DFT results

At the PBEsol ΔSCF on r2SCAN+rVV10 geometries level, a surface Ru atom (bonded to 9 Ru, and to Cl of the adsorbate; 1.2 Å below the adsorbate-free surface's top heavy atom; one of 3 alike) beside the adsorbed product of the step HfCl4 → HfCl3* + Cl* on Ru(0001)-p(2×2)-O (θ = 1/4, hcp sites) (coverage 0.99 per nm²) (remark: its lab check passed, but had no case like this; the product may have lower forms) shows a Ru 3d5/2 core-level binding energy (CLBE, Fermi-level reference, aligned to one measured peak) of 279.76 eV and a Ru 3d5/2 BE shift from the substrate signal of -0.23 eV.